Relaxed structures from a DFT study of these cases:
- S on Si's site with added H near the interface of pseudomorphic Si0.75Ge0.25 on Si(001)
- S on Si's site near the interface of pseudomorphic Si0.75Ge0.25 on Si(001)

They can include metastable forms and reference structures, such as a clean host or a free molecule. Learned potentials proposed many of the starting structures, and made any amorphous part.

A periodic cell (Ge30HSSi209, charge +1), relaxed in r2SCAN:
241
Lattice="12.174 0 0 0 12.174 0 0 0 32.9198" pbc="T T T"
Si 7.918 0.601 0.695
Si 11.567 1.854 0.699
Si 3.041 3.034 0.717
Si 6.684 4.288 0.696
Ge 10.347 5.476 0.721
Si 1.833 6.686 0.715
Si 5.474 7.928 0.712
Ge 9.125 9.137 0.72
Ge 0.632 10.311 0.697
Si 4.272 11.567 0.721
Ge 0.014 0.026 2.094
Si 3.661 1.217 2.086
Ge 7.312 2.445 2.089
Si 10.971 3.634 2.111
Si 2.409 4.852 2.067
Si 6.108 6.11 2.061
Si 9.752 7.31 2.125
Si 1.232 8.482 2.113
Si 4.859 9.74 2.093
Si 8.475 10.979 2.094
Ge 4.251 5.498 3.443
Si 7.912 6.711 3.442
Si 1.864 0.611 3.472
Si 5.471 1.799 3.466
Si 9.164 3.031 3.481
Si 0.604 4.276 3.464
Si 11.582 7.896 3.48
Si 3.041 9.136 3.47
Si 6.672 10.354 3.466
Ge 10.308 11.569 3.501
Si 6.088 0.004 4.844
Si 3.612 7.319 4.845
Si 7.295 8.517 4.796
Si 10.973 9.71 4.833
Si 2.465 10.974 4.829
Si 9.72 1.244 4.897
Ge 1.209 2.435 4.872
Ge 4.869 3.627 4.88
Ge 8.532 4.878 4.857
Si 0.004 6.078 4.86
Si 7.887 0.64 6.226
Si 1.822 6.683 6.227
Ge 5.479 7.883 6.208
Ge 9.134 9.081 6.205
Ge 0.619 10.368 6.226
Si 4.26 11.615 6.204
Si 11.534 1.826 6.273
Si 3.03 3.049 6.285
Si 6.706 4.253 6.265
Si 10.381 5.465 6.254
Si 12.171 0.027 7.644
Si 3.654 1.224 7.621
Si 7.301 2.439 7.623
Si 10.955 3.651 7.641
Si 2.426 4.877 7.625
Si 6.077 6.052 7.627
Si 9.72 7.249 7.62
Si 1.207 8.499 7.584
Ge 4.88 9.785 7.6
Ge 8.536 10.975 7.615
Si 1.831 0.629 8.99
Si 5.473 1.854 8.981
Si 9.122 3.031 8.999
Si 0.611 4.265 9.001
Si 4.258 5.443 8.99
Si 7.901 6.649 8.975
Ge 11.553 7.915 9.001
Ge 3.004 9.143 8.999
Si 6.708 10.354 9
Si 10.373 11.574 9.022
Ge 6.113 0.026 10.374
Si 9.727 1.21 10.367
Si 1.248 2.452 10.359
Si 4.861 3.643 10.384
Si 8.48 4.844 10.355
Si 0.021 6.075 10.382
Ge 3.655 7.268 10.405
Ge 7.309 8.502 10.374
Si 10.948 9.76 10.408
Si 2.375 10.984 10.372
Ge 11.586 1.794 11.742
Ge 10.316 5.507 11.731
Si 7.944 0.628 11.784
Si 3.039 3.05 11.761
Si 6.68 4.258 11.754
Si 1.805 6.671 11.788
Si 5.493 7.873 11.79
Si 9.132 9.159 11.774
Si 0.603 10.341 11.765
Ge 4.218 11.577 11.759
Si 3.607 1.233 13.148
Si 7.317 2.455 13.124
Si 2.441 4.864 13.147
Si 9.69 7.334 13.134
Si 1.233 8.522 13.118
Si 8.519 10.969 13.146
Ge 10.948 3.655 13.168
Si 6.087 6.065 13.158
Ge 4.877 9.711 13.178
Si 0.004 12.131 13.159
Si 1.818 0.567 14.519
Ge 5.471 1.831 14.518
Si 9.088 3.077 14.534
Si 0.638 4.252 14.512
Si 4.253 5.477 14.527
Si 7.901 6.7 14.523
Ge 11.548 7.943 14.499
Si 3.013 9.103 14.543
Si 6.727 10.354 14.547
Si 10.343 11.554 14.508
Ge 9.709 1.219 15.897
Ge 1.225 2.417 15.91
Si 4.872 3.68 15.915
Si 8.512 4.893 15.907
Ge 12.16 6.061 15.912
Si 3.654 7.304 15.906
Si 7.315 8.52 15.9
Si 10.914 9.76 15.908
Si 2.432 10.93 15.903
Si 6.079 12.153 15.911
Si 7.874 0.594 17.292
Si 11.547 1.831 17.296
Si 3.074 3.05 17.287
Si 6.697 4.274 17.271
Si 10.309 5.495 17.308
Si 1.837 6.667 17.284
Si 5.486 7.914 17.261
Si 9.133 9.098 17.292
Si 0.564 10.373 17.257
Si 4.251 11.557 17.266
Si 0.006 0.015 18.648
Si 3.666 1.217 18.635
Si 7.296 2.439 18.634
Si 10.927 3.656 18.635
Si 6.101 6.098 18.634
Si 1.335 8.572 18.566
Si 4.884 9.741 18.623
Si 8.502 10.934 18.624
Si 2.461 4.867 18.657
Si 9.826 7.334 18.701
Si 1.834 0.633 20
Si 5.483 1.827 20.006
Si 9.123 3.028 20.004
Si 0.6 4.259 19.963
Si 4.285 5.483 20.009
Si 7.944 6.705 19.978
Si 3.081 9.154 20.029
Si 6.696 10.344 20.008
Si 10.333 11.562 19.963
S 11.931 8.035 20.271
H 0.909 8.42 21.129
Si 8.503 4.867 21.346
Si 7.295 8.504 21.349
Si 6.094 0.001 21.365
Si 9.74 1.204 21.373
Si 1.217 2.454 21.374
Si 4.875 3.652 21.368
Si 3.672 7.303 21.368
Si 2.451 10.99 21.37
Si 0.047 5.993 21.452
Si 10.936 9.845 21.452
Si 7.915 0.604 22.73
Si 11.567 1.829 22.724
Si 3.051 3.051 22.73
Si 6.697 4.259 22.73
Si 10.308 5.487 22.722
Si 5.489 7.912 22.736
Si 9.106 9.1 22.727
Si 4.276 11.576 22.736
Si 1.867 6.711 22.76
Si 0.649 10.369 22.757
Si 0.005 0.022 24.106
Si 3.659 1.226 24.093
Si 7.312 2.435 24.089
Si 10.97 3.659 24.083
Si 2.449 4.862 24.107
Si 6.094 6.084 24.094
Si 9.747 7.305 24.108
Si 1.227 8.529 24.115
Si 4.878 9.742 24.09
Si 8.538 10.96 24.088
Si 9.136 3.051 25.447
Si 6.706 10.344 25.449
Si 1.839 0.62 25.46
Si 5.487 1.83 25.452
Si 0.614 4.267 25.456
Si 4.274 5.481 25.462
Si 7.915 6.693 25.459
Si 11.573 7.918 25.466
Si 3.059 9.139 25.464
Si 10.356 11.569 25.458
Si 6.096 0.001 26.809
Si 9.747 1.226 26.815
Si 1.223 2.442 26.82
Si 4.878 3.652 26.817
Si 8.527 4.868 26.818
Si 0.005 6.088 26.822
Si 3.66 7.307 26.817
Si 7.313 8.523 26.816
Si 10.963 9.746 26.822
Si 2.443 10.965 26.818
Si 7.916 0.614 28.172
Si 11.572 1.832 28.18
Si 3.052 3.049 28.177
Si 6.7 4.26 28.18
Si 10.35 5.476 28.179
Si 1.834 6.7 28.177
Si 5.487 7.913 28.173
Si 9.136 9.135 28.179
Si 0.619 10.353 28.177
Si 4.271 11.569 28.176
Si 0.01 0.004 29.536
Si 3.659 1.223 29.539
Si 7.305 2.433 29.541
Si 10.961 3.655 29.546
Si 2.443 4.875 29.537
Si 6.086 6.086 29.536
Si 9.739 7.304 29.534
Si 1.226 8.527 29.537
Si 4.879 9.738 29.53
Si 8.527 10.965 29.537
Si 1.834 0.611 30.899
Si 5.479 1.829 30.909
Si 9.129 3.041 30.901
Si 0.621 4.266 30.899
Si 4.262 5.483 30.906
Si 7.908 6.699 30.892
Si 11.569 7.91 30.886
Si 3.059 9.128 30.895
Si 6.697 10.353 30.894
Si 10.356 11.575 30.893
Si 8.5 4.868 32.246
Si 7.281 8.518 32.249
Si 10.957 9.737 32.229
Si 2.476 10.962 32.247
Si 6.09 -0.001 32.266
Si 9.746 1.22 32.267
Si 1.224 2.438 32.261
Si 4.861 3.655 32.271
Si 0.022 6.099 32.253
Si 3.654 7.306 32.273

A periodic cell (Ge30HSSi209, charge +1), relaxed in r2SCAN:
241
Lattice="12.174 0 0 0 12.174 0 0 0 32.9198" pbc="T T T"
Si 7.918 0.613 0.69
Si 11.564 1.869 0.696
Si 3.041 3.047 0.715
Si 6.684 4.301 0.694
Ge 10.347 5.49 0.718
Si 1.834 6.7 0.713
Si 5.476 7.942 0.709
Ge 9.126 9.149 0.715
Ge 0.633 10.323 0.693
Si 4.273 11.579 0.717
Ge 0.017 0.038 2.087
Si 3.664 1.228 2.081
Ge 7.315 2.456 2.084
Si 10.972 3.646 2.108
Si 2.412 4.863 2.064
Si 6.111 6.122 2.057
Si 9.755 7.322 2.12
Si 1.235 8.494 2.109
Si 4.863 9.752 2.088
Si 8.478 10.991 2.088
Ge 4.256 5.504 3.438
Si 7.918 6.717 3.437
Si 1.87 0.617 3.465
Si 5.476 1.805 3.461
Si 9.168 3.037 3.477
Si 0.609 4.282 3.46
Si 11.587 7.902 3.475
Si 3.047 9.143 3.465
Si 6.678 10.36 3.461
Ge 10.314 11.575 3.495
Si 6.096 0.009 4.837
Si 3.619 7.324 4.838
Si 7.302 8.522 4.789
Si 10.98 9.716 4.826
Si 2.473 10.979 4.822
Si 9.729 1.248 4.89
Ge 1.218 2.44 4.865
Ge 4.877 3.632 4.873
Ge 8.539 4.884 4.851
Si 0.011 6.083 4.854
Si 7.898 0.639 6.218
Si 10.391 5.465 6.247
Si 1.831 6.683 6.221
Ge 5.487 7.882 6.2
Ge 9.144 9.08 6.197
Ge 0.629 10.366 6.218
Si 4.271 11.615 6.196
Si 11.547 1.824 6.265
Si 3.04 3.049 6.278
Si 6.716 4.253 6.258
Si 0.011 0.024 7.636
Si 3.667 1.223 7.612
Si 7.314 2.437 7.613
Si 10.971 3.647 7.63
Si 2.438 4.876 7.618
Si 6.088 6.05 7.62
Si 9.731 7.248 7.612
Si 1.218 8.498 7.577
Ge 4.89 9.781 7.59
Ge 8.548 10.973 7.606
Si 1.848 0.62 8.982
Si 5.489 1.847 8.97
Si 9.141 3.02 8.984
Si 0.626 4.258 8.994
Si 4.272 5.437 8.983
Si 7.915 6.642 8.966
Ge 11.566 7.908 8.994
Ge 3.017 9.138 8.991
Si 6.72 10.345 8.987
Si 10.388 11.565 9.012
Si 1.266 2.441 10.347
Si 8.502 4.832 10.337
Ge 6.125 0.013 10.359
Si 9.743 1.199 10.355
Si 4.877 3.633 10.373
Si 0.037 6.068 10.374
Ge 3.671 7.263 10.396
Ge 7.324 8.496 10.365
Si 10.965 9.752 10.4
Si 2.394 10.976 10.368
Ge 11.604 1.778 11.727
Si 6.708 4.238 11.732
Ge 10.332 5.493 11.72
Si 7.96 0.603 11.764
Si 3.058 3.03 11.75
Si 1.824 6.659 11.778
Si 5.51 7.864 11.781
Si 9.149 9.146 11.764
Si 0.621 10.33 11.757
Ge 4.241 11.565 11.757
Si 3.621 1.216 13.149
Si 7.325 2.423 13.097
Si 2.465 4.845 13.128
Si 6.122 6.047 13.128
Si 9.71 7.321 13.123
Si 1.258 8.511 13.109
Si 8.54 10.953 13.139
Ge 10.967 3.637 13.151
Ge 4.902 9.699 13.18
Si 0.023 12.12 13.15
Si 1.832 0.543 14.521
Ge 5.492 1.807 14.514
Si 9.1 3.027 14.494
Si 0.662 4.226 14.492
Si 4.3 5.442 14.485
Si 7.922 6.686 14.512
Ge 11.571 7.923 14.484
Si 3.037 9.089 14.539
Si 10.363 11.543 14.499
Si 6.758 10.338 14.554
Si 8.502 4.835 15.846
Si 3.723 7.265 15.846
Ge 9.724 1.198 15.895
Ge 1.239 2.398 15.907
Si 4.89 3.661 15.905
Ge 0.039 6.045 15.886
Si 7.348 8.5 15.917
Si 10.959 9.751 15.89
Si 2.435 10.905 15.915
Si 6.096 12.133 15.916
Si 10.328 5.378 17.201
Si 1.938 6.635 17.214
Si 7.888 0.584 17.296
Si 11.565 1.798 17.296
Si 3.094 3.028 17.278
Si 6.713 4.261 17.263
Si 5.502 7.909 17.258
Si 9.177 9.146 17.294
Si 0.575 10.336 17.289
Si 4.258 11.541 17.264
Si 9.724 7.204 18.529
Si 1.315 8.458 18.531
Si 3.672 1.198 18.635
Si 7.305 2.436 18.636
Si 10.96 3.624 18.644
Si 2.49 4.846 18.641
Si 6.139 6.102 18.627
Si 4.844 9.719 18.63
Si 8.511 10.952 18.67
Si 12.163 12.159 18.67
S 11.82 7.192 19.448
Si 1.844 0.582 19.993
Si 5.484 1.829 20.005
Si 9.118 3.075 20.003
Si 0.66 4.168 19.98
Si 4.309 5.48 20.001
Si 7.953 6.737 20.033
Si 3.019 9.115 20.035
Si 6.666 10.351 20.009
Si 10.307 11.651 20.031
H 11.245 8.845 20.727
Si 0.053 5.967 21.342
Si 6.085 0.013 21.373
Si 9.716 1.286 21.388
Si 1.243 2.383 21.374
Si 4.882 3.656 21.368
Si 8.512 4.89 21.365
Si 3.679 7.298 21.363
Si 7.312 8.563 21.385
Si 2.425 10.959 21.383
Si 10.871 9.992 21.562
Si 7.899 0.639 22.744
Si 11.565 1.861 22.734
Si 3.048 3.062 22.724
Si 6.692 4.285 22.736
Si 10.332 5.548 22.7
Si 1.822 6.758 22.701
Si 5.485 7.937 22.736
Si 4.256 11.586 22.732
Si 9.071 9.211 22.811
Si 0.616 10.444 22.802
Si 3.652 1.245 24.097
Si 7.3 2.466 24.099
Si 10.972 3.709 24.07
Si 2.412 4.9 24.065
Si 6.085 6.112 24.093
Si 9.736 7.357 24.096
Si 1.2 8.567 24.094
Si 4.867 9.766 24.096
Si 0.004 0.079 24.15
Si 8.479 11.021 24.156
Si 9.137 3.085 25.438
Si 4.244 5.512 25.435
Si 3.038 9.158 25.45
Si 1.837 0.666 25.485
Si 5.474 1.855 25.458
Si 0.608 4.302 25.453
Si 7.913 6.72 25.452
Si 11.561 7.945 25.461
Si 6.663 10.387 25.49
Si 10.341 11.607 25.479
Si 6.067 0.039 26.838
Si 9.741 1.267 26.823
Si 1.222 2.487 26.833
Si 4.856 3.686 26.804
Si 8.52 4.896 26.813
Si 12.171 6.12 26.82
Si 3.647 7.332 26.808
Si 7.304 8.547 26.816
Si 10.954 9.772 26.823
Si 2.432 10.988 26.816
Si 7.908 0.645 28.176
Si 11.568 1.865 28.185
Si 3.048 3.084 28.187
Si 6.686 4.286 28.167
Si 10.344 5.501 28.176
Si 1.827 6.726 28.176
Si 5.477 7.932 28.168
Si 9.128 9.157 28.178
Si 0.611 10.376 28.177
Si 4.247 11.595 28.191
Si 0.005 0.029 29.534
Si 3.645 1.251 29.546
Si 7.293 2.462 29.538
Si 10.956 3.683 29.549
Si 2.438 4.906 29.543
Si 6.079 6.107 29.532
Si 9.734 7.326 29.532
Si 1.222 8.551 29.537
Si 4.872 9.758 29.528
Si 8.522 10.989 29.534
Si 1.825 0.633 30.904
Si 5.473 1.849 30.908
Si 9.122 3.063 30.897
Si 0.617 4.289 30.901
Si 4.261 5.504 30.907
Si 7.904 6.716 30.887
Si 11.566 7.929 30.883
Si 3.056 9.146 30.895
Si 6.694 10.371 30.89
Si 10.353 11.595 30.89
Si 8.497 4.887 32.244
Si 7.28 8.536 32.244
Si 10.956 9.756 32.224
Si 2.475 10.98 32.245
Si 6.088 0.016 32.261
Si 9.742 1.239 32.261
Si 1.219 2.459 32.262
Si 4.858 3.673 32.27
Si 0.021 6.119 32.253
Si 3.654 7.325 32.274

A periodic cell (Ge30HSSi209, charge +1), relaxed in r2SCAN:
241
Lattice="12.174 0 0 0 12.174 0 0 0 32.9198" pbc="T T T"
Si 7.9 0.603 0.689
Si 11.549 1.857 0.7
Si 3.025 3.032 0.716
Si 6.667 4.287 0.692
Ge 10.332 5.478 0.721
Si 1.817 6.685 0.716
Si 5.459 7.93 0.705
Ge 9.108 9.14 0.716
Ge 0.611 10.314 0.7
Si 4.254 11.566 0.718
Ge 0.003 0.03 2.096
Si 3.652 1.217 2.086
Ge 7.303 2.446 2.087
Si 10.961 3.636 2.112
Si 2.4 4.851 2.067
Si 6.099 6.112 2.055
Si 9.743 7.314 2.122
Si 1.223 8.484 2.112
Si 4.849 9.74 2.089
Si 8.464 10.983 2.09
Ge 4.246 5.497 3.441
Si 7.906 6.709 3.439
Si 1.859 0.609 3.473
Si 5.465 1.797 3.466
Si 9.158 3.029 3.481
Si 0.6 4.273 3.465
Si 11.576 7.894 3.479
Si 3.036 9.134 3.47
Si 6.665 10.353 3.463
Ge 10.3 11.568 3.501
Si 6.089 0.002 4.843
Si 3.613 7.318 4.845
Si 7.296 8.517 4.792
Si 10.974 9.71 4.832
Si 2.468 10.972 4.829
Si 9.722 1.243 4.897
Ge 1.213 2.434 4.874
Ge 4.872 3.627 4.88
Ge 8.533 4.879 4.856
Si 0.006 6.077 4.859
Si 7.891 0.637 6.225
Si 1.827 6.677 6.229
Ge 5.484 7.882 6.206
Ge 9.139 9.076 6.203
Ge 0.624 10.361 6.225
Si 4.265 11.61 6.206
Si 11.542 1.819 6.274
Si 3.036 3.045 6.287
Si 6.712 4.25 6.265
Si 10.386 5.46 6.252
Si 0.013 0.02 7.646
Si 3.667 1.221 7.624
Si 7.313 2.436 7.622
Si 10.968 3.645 7.639
Si 2.439 4.873 7.628
Si 6.092 6.054 7.625
Si 9.733 7.245 7.618
Si 1.219 8.493 7.586
Ge 4.892 9.781 7.603
Ge 8.548 10.972 7.612
Si 1.85 0.618 8.996
Si 5.49 1.848 8.984
Si 9.139 3.021 8.996
Si 0.624 4.255 9.004
Si 4.277 5.443 8.988
Si 7.92 6.644 8.975
Ge 11.567 7.905 9.002
Ge 3.019 9.134 9.003
Si 6.725 10.349 9.001
Si 10.389 11.564 9.02
Ge 6.139 0.021 10.378
Si 9.751 1.201 10.365
Si 1.267 2.441 10.363
Si 4.888 3.646 10.379
Si 8.507 4.837 10.351
Si 0.042 6.066 10.384
Ge 3.678 7.262 10.412
Ge 7.338 8.5 10.375
Si 10.968 9.752 10.408
Si 2.402 10.974 10.382
Ge 11.605 1.78 11.749
Si 3.067 3.053 11.748
Ge 10.34 5.497 11.735
Si 7.978 0.611 11.787
Si 6.716 4.245 11.75
Si 1.826 6.66 11.792
Si 5.528 7.863 11.789
Si 9.159 9.151 11.783
Si 0.623 10.331 11.765
Ge 4.254 11.561 11.768
Si 3.646 1.242 13.126
Si 7.361 2.441 13.12
Si 9.72 7.324 13.141
Si 1.258 8.514 13.117
Ge 10.976 3.646 13.174
Si 2.463 4.85 13.151
Si 6.13 6.053 13.151
Ge 4.933 9.694 13.19
Si 8.56 10.96 13.166
Si 0.026 12.115 13.167
Si 1.858 0.585 14.482
Ge 5.521 1.799 14.501
Si 9.123 3.059 14.546
Si 0.659 4.242 14.529
Si 4.298 5.459 14.503
Si 7.937 6.686 14.536
Ge 11.575 7.936 14.509
Si 3.05 9.099 14.523
Si 10.378 11.535 14.546
Si 6.789 10.322 14.583
Si 2.497 10.967 15.839
Ge 9.752 1.217 15.929
Ge 1.244 2.396 15.918
Si 4.923 3.652 15.878
Si 8.539 4.875 15.917
Ge 0.031 6.063 15.928
Si 3.693 7.284 15.863
Si 6.131 12.136 15.921
Si 7.392 8.484 15.957
Si 10.981 9.741 15.95
Si 3.135 3.004 17.239
Si 5.497 7.91 17.244
Si 0.687 10.399 17.196
Si 7.918 0.57 17.313
Si 6.717 4.247 17.27
Si 10.35 5.445 17.318
Si 1.905 6.683 17.258
Si 4.29 11.544 17.254
Si 11.589 1.808 17.356
Si 9.222 9.059 17.388
Si 1.361 8.591 18.509
Si 3.684 1.191 18.626
Si 7.311 2.415 18.645
Si 2.515 4.824 18.568
Si 6.032 6.067 18.599
Si 4.899 9.729 18.625
Si 10.936 3.649 18.701
Si 8.54 10.912 18.667
Si 0.018 12.12 18.663
Si 9.735 7.166 18.801
H 0.089 8.354 19.249
Si 0.719 4.178 19.917
Si 1.842 0.606 19.987
Si 5.484 1.806 20.008
Si 9.114 2.993 20.048
Si 4.258 5.458 20.005
Si 7.794 6.639 20.003
Si 3.08 9.149 20
Si 6.704 10.329 20.012
Si 10.384 11.414 20.028
S 0.794 6.276 20.827
Si 10.957 7.223 20.889
Si 9.744 1.125 21.367
Si 1.212 2.411 21.386
Si 4.833 3.625 21.361
Si 8.365 4.816 21.371
Si 3.75 7.334 21.354
Si 7.312 8.511 21.38
Si 2.432 10.958 21.366
Si 6.079 12.155 21.371
Si 10.927 9.575 21.491
Si 10.117 5.7 22.625
Si 7.889 0.615 22.734
Si 11.527 1.856 22.712
Si 3.029 3.02 22.732
Si 1.971 6.717 22.737
Si 0.597 10.347 22.727
Si 4.247 11.562 22.735
Si 6.6 4.234 22.765
Si 5.515 7.933 22.759
Si 9.047 9.183 22.828
Si 10.94 3.801 23.94
Si 12.14 0.021 24.081
Si 3.637 1.207 24.1
Si 7.278 2.436 24.097
Si 2.408 4.842 24.085
Si 6.051 6.088 24.111
Si 1.159 8.508 24.075
Si 4.843 9.743 24.103
Si 8.451 11.009 24.146
Si 9.598 7.354 24.182
Si 1.796 0.611 25.445
Si 9.134 3.119 25.376
Si 0.552 4.289 25.412
Si 3.01 9.108 25.441
Si 5.457 1.824 25.463
Si 4.223 5.492 25.455
Si 7.823 6.7 25.532
Si 11.506 7.908 25.45
Si 6.64 10.364 25.494
Si 10.321 11.589 25.456
Si 6.045 0.015 26.842
Si 9.729 1.278 26.773
Si 1.175 2.454 26.783
Si 4.838 3.656 26.808
Si 8.491 4.866 26.827
Si 12.14 6.095 26.812
Si 3.617 7.306 26.824
Si 10.927 9.753 26.809
Si 2.398 10.951 26.799
Si 7.248 8.544 26.856
Si 7.899 0.642 28.151
Si 11.541 1.849 28.166
Si 3.004 3.056 28.156
Si 6.662 4.256 28.178
Si 10.319 5.481 28.178
Si 1.791 6.702 28.177
Si 5.431 7.921 28.198
Si 9.104 9.144 28.178
Si 0.581 10.353 28.171
Si 4.215 11.567 28.181
Si 12.153 0.014 29.523
Si 3.611 1.23 29.529
Si 7.274 2.437 29.541
Si 10.936 3.663 29.545
Si 2.411 4.877 29.531
Si 6.056 6.087 29.537
Si 9.713 7.311 29.532
Si 1.194 8.532 29.537
Si 4.835 9.748 29.545
Si 8.507 10.986 29.522
Si 1.799 0.617 30.898
Si 5.445 1.827 30.898
Si 9.104 3.047 30.897
Si 0.595 4.269 30.9
Si 4.234 5.48 30.903
Si 7.884 6.702 30.889
Si 11.542 7.914 30.887
Si 3.023 9.131 30.905
Si 6.675 10.365 30.882
Si 10.333 11.584 30.887
Si 8.482 4.873 32.245
Si 7.262 8.528 32.239
Si 10.937 9.745 32.225
Si 2.449 10.969 32.249
Si 6.067 0.003 32.261
Si 9.727 1.226 32.264
Si 1.201 2.443 32.263
Si 4.84 3.654 32.266
Si 0.004 6.103 32.253
Si 3.633 7.306 32.272
